Computed values

LaY in P63/mmc by GGA-PBE -> atomic volume 34.4 Å3/atom
MnCu3Be4 in Im-3m by r²SCAN -> atomic volume 9.8 Å3/atom
ScMo6S8 in R-3 by r²SCAN -> atomic volume 17.8 Å3/atom
SrPt2Si2 in P4/nmm by r²SCAN -> atomic volume 18.3 Å3/atom